Within r²SCAN, ordered Sn₀.₂₅Si₀.₂₅Ge₀.₅O₂ (C2, No. 5) is found to have a static permittivity of 5.4.